DFT-r2SCAN predicts that monoclinic Ba2NbO6Sc [C2/m] (on the lattice of Sr2ScNbO6) has an average nearest-neighbour interatomic distance of 2.152 Å and an average Ba-site bond length (5 nearest neighbors) of 2.846 Å.